DFT results

Ru (0001), bare, tricarbonyl(trimethylenemethane)ruthenium adsorbed on a full inhibitor layer of benzoic acid (bound by PhCOOH → C7H5O2* + ½ H2; 1.9 per nm²), less one molecule per cell,, 1.57 nm² supercell by transition-state theory on optB88-vdW//r2SCAN+rVV10 (remark: not checked against measurements; with estimated vibrations) → Arrhenius activation energy of molecular desorption (250 °C) 3.23 eV, log10 of the rate constant of molecular desorption in s⁻¹ (150 °C) -20.3, log10 of the rate constant of molecular desorption in s⁻¹ (250 °C) -12.9, log10 of the rate constant of molecular desorption in s⁻¹ (350 °C) -7.9
dried amorphous SiO2, with strained, exposed Si and 1.4 free OH per nm², reaction O-H* + Hf(MeCp)2Me(OMe) → O-Hf(MeCp)2Me* + MeOH (Hf(MeCp)2Me(OMe) = methoxo(methyl)bis(methylcyclopentadienyl)hafnium), 1.45 nm² cell, gas at 10 Pa by transition-state theory on ωB97M-V//r2SCAN+rVV10 (remark: r2SCAN+rVV10 missed its lab check on sticking probabilities; one patch of a glass that a learned potential made; the slab has a lower form; with estimated vibrations) → log10 of the rate constant of the reaction from the adsorbed state in s⁻¹ (250 °C) -2.7
amorphous HfO2 with 6.7 OH/nm², reaction SiMe2(nOct)(NMe2) → SiMe2(nOct)* + NMe2* (SiMe2(nOct)(NMe2) = (dimethylamino)dimethyl(octyl)silane), 2.39 nm² supercell by ωB97M-V//r2SCAN+rVV10 (remark: r2SCAN+rVV10 missed its lab check on barriers; one patch of a glass that a learned potential made) → transition-state energy (relative to the separated reactants) -0.46 eV
Cu (100), bare, tricarbonyl(trimethylenemethane)ruthenium adsorbed on a full inhibitor layer of (dimethylamino)trimethylsilane (bound by SiMe3(NMe2) → SiC5H14N* + ½ H2; 2.0 per nm²), less one molecule per cell,, 1.01 nm² supercell by transition-state theory on r2SCAN+rVV10 (remark: not checked against measurements; with estimated vibrations) → Arrhenius activation energy of molecular desorption (250 °C) 1.54 eV, log10 of the prefactor of molecular desorption in s⁻¹ (250 °C) 17.9, log10 of the rate constant of molecular desorption in s⁻¹ (150 °C) -0.5, log10 of the rate constant of molecular desorption in s⁻¹ (250 °C) 3.0, log10 of the rate constant of molecular desorption in s⁻¹ (350 °C) 5.4
W (110), bare, H2O adsorbed on a full inhibitor layer of butanoic acid (bound by nPrCOOH → C4H7O* + O* + ½ H2; 4.0 per nm²), 1.48 nm² supercell by optB88-vdW//r2SCAN+rVV10 (remark: r2SCAN+rVV10 missed its lab check on layers' densities and losses) → molecular adsorption energy (negative if bound) -0.45 eV
clean TiN(100), reaction Ru(tmm)(CO)3 → Ru(tmm)(CO)2* + CO* (Ru(tmm)(CO)3 = tricarbonyl(trimethylenemethane)ruthenium) at a full inhibitor layer of diethyl sulfide (bound by Et2S → C2H5S* + C2H5*; 2.2 per nm²), less one molecule per cell,, 1.78 nm² supercell by rev-vdW-DF2//r2SCAN+rVV10 (remark: not checked against measurements) → reaction energy (from the separated reactants to the adsorbed products) -0.69 eV
Si(100)-(2×1), with one H on each dimer atom, carrying the product of Ru(PhEt)(Et-chd) → Ru(PhEt)* + Et-chd, reaction RuH(PhEt)* + H2 → RuH2(PhEt·H)*, 1.18 nm² cell by r2SCAN+rVV10 (remark: not checked against measurements; the path runs on past a lower product; the precursor's own reaction is doubtful) → reaction energy (from the separated reactants to the adsorbed products) 1.03 eV
bare TiC(100), tetrakis(dimethylamido)hafnium adsorbed, 1.21 nm² cell, gas at 10 Pa by transition-state theory on r2SCAN+rVV10 (remark: not checked against measurements) → log10 of the equilibrium fractional coverage by the intact molecule, ignoring reactions (250 °C) 0.0
NH2/NH-terminated amorphous Si3N4 (4.3 NH2/nm², 4.3 NH/nm²), reaction [C8H18O3P]* + Mo(CO)6 → [C8H18O3P]Mo(CO)5* + CO at a full inhibitor layer of octylphosphonic acid (bound by OctPO3H2 + NH2* → PC8H18O3* + NH3; 4.3 per nm²), 1.16 nm² supercell by r2SCAN+rVV10 (remark: not checked against measurements; from a constrained structure, not a true saddle; its edge-sharing tetrahedra may be unusually reactive; one patch of a glass that a learned potential made; the slab has a lower form) → transition-state energy (relative to the separated reactants) 3.92 eV, activation barrier (from the adsorbed state) 4.41 eV
amorphous Al2O3 with 7.2 OH/nm², reaction [C6H5N]H* + InCp → [C6H5N]In* + CpH (InCp = (cyclopentadienyl)indium) at a full inhibitor layer of aniline (bound by aniline + OH* → C6H6N* + H2O; 4.5 per nm²), less one molecule per cell,, A = 1.11 nm², P = 10 Pa by transition-state theory on ωB97M-V//r2SCAN+rVV10 (remark: not checked against measurements; one patch of a glass that a learned potential made; the slab has a lower form; with estimated vibrations) → log10 of the rate constant of the reaction from the adsorbed state in s⁻¹ (250 °C) -1.2
amorphous MoO3 with 4.1 OH per nm² (a model of molybdenum's native oxide), reaction C4H12NSi* + H2 → C4H13NSi + H* at a full inhibitor layer of bis(dimethylamino)dimethylsilane (bound by SiMe2(NMe2)2 + H* → SiC4H12N* + C2H7N; 2.0 per nm²), 1.46 nm² cell by r2SCAN+rVV10 (remark: this method missed its lab check on layers' densities and losses; one patch of a glass that a learned potential made) → reaction energy (from the separated reactants to the separated products) 1.83 eV
amorphous TiO2 with 4.1 OH per nm², reaction Ru(acac)2(CO)2 → RuC12H14O6* (in which its C bonds to the surface's O; Ru(acac)2(CO)2 = bis(acetylacetonato)dicarbonylruthenium), 1.46 nm² cell by r2SCAN+rVV10 (remark: not checked against measurements; one patch of a glass that a learned potential made) → reaction energy (from the separated reactants to the adsorbed products) -0.59 eV